HSE06 with spin–orbit coupling gives electron carriers in CdO in P3m1 a Seebeck coefficient S at T = 900 K and doping concentration 1e+18 cm⁻³ of -410 μV/K, a Seebeck coefficient S at T = 900 K and doping concentration 1e+19 cm⁻³ of -223 μV/K and a Seebeck coefficient S at T = 900 K and doping concentration 1e+20 cm⁻³ of -78 μV/K.
r2SCAN+U predicts that Ba4FeTaO8 in Cmmm has an rms atomic displacement of barium per Cartesian direction at 298 K of 0.081 Å, an rms atomic displacement of iron per Cartesian direction at 298 K of 0.071 Å, an rms atomic displacement of tantalum per Cartesian direction at 298 K of 0.059 Å and an rms atomic displacement of oxygen per Cartesian direction at 298 K of 0.090 Å.
r2SCAN+rVV10 and r2SCAN predicts that AgGaTe4Zn2 in I-42m has a maximum e33 over all directions of 0.04 C/m2, a longitudinal piezoelectric d constant maximised over direction of 0.7 pC/N, a largest shear component of the piezoelectric strain tensor of 2.5 pC/N, a magnitude of dh of 0.0 pC/N, a maximum g33 over all directions of 7.5 mV m/N and a maximum thickness-mode electromechanical coupling coefficient k_t² of 0.0 %.
r²SCAN predicts that BiCuF2S in Cmcm (remark: without LO-TO splitting) has a highest-frequency Γ mode without LO–TO splitting of 453 1/cm.
HSE06 with spin–orbit coupling gives electron carriers in CsF3Sn in Pnma a Seebeck coefficient S at T = 900 K and doping concentration 1e+18 cm⁻³ of -739 μV/K, a Seebeck coefficient S at T = 900 K and doping concentration 1e+19 cm⁻³ of -541 μV/K, a Seebeck coefficient S at T = 900 K and doping concentration 1e+20 cm⁻³ of -344 μV/K and a Seebeck coefficient S at T = 900 K and doping concentration 1e+21 cm⁻³ of -154 μV/K.
r2SCAN+rVV10 gives KSmTe2 in R-3m (at 300 K) a lattice contribution to the thermal conductivity of 3.0 W/m-K, a κL (isotopically pure) of 3.1 W/m-K, a lattice thermal conductivity at a grain size of 100 nm of 2.4 W/m-K, a phononic thermal diffusivity of 2.6 mm²/s, an isochoric heat capacity Cv of 1.13 MJ/(m³ K) and an anharmonic phonon linewidth as a percentage of phonon frequency (weighted by heat capacity) of 1.4.
r²SCAN gives Ba2MgO6Se in Fm-3m a computed minimum direct energy gap of 1.53 eV.
r²SCAN predicts that GeS6Si2 in C2/c has a volume per atom of 23 Å^3/atom.
r²SCAN predicts that CaO11Ta4 in P6322 (at 300 K) has a 3rd-order/2nd-order force ratio in percent for thermal displacements with classical statistics of 12, a Γ_4ph as a percentage of Γ_total for heat-carrying phonons of 17 and a percent of lattice heat conduction due to interband phonon tunneling of 26.
r2SCAN+rVV10 gives F7Sb2 in P21/m a vibrational free energy at 50 K of 48 meV atom⁻¹, a vibrational free energy at 100 K of 45 meV atom⁻¹, a vibrational free energy at 200 K of 29 meV atom⁻¹, a vibrational free energy at 298 K of 4 meV atom⁻¹, a vibrational free energy at 600 K of -111 meV atom⁻¹ and a vibrational free energy at 1000 K of -322 meV atom⁻¹.
r2SCAN+rVV10 gives Rb2SiS3 in C2/m (remark: without LO-TO splitting) a highest-frequency Γ mode without LO–TO splitting of 591 1/cm.
HSE06 with spin–orbit coupling predicts that AuF in P21/m has a S_undoped(300 K) with DOS scattering of 404 μV/K, a S_undoped(600 K) with DOS scattering of 240 μV/K and a S_undoped(900 K) with DOS scattering of 186 μV/K.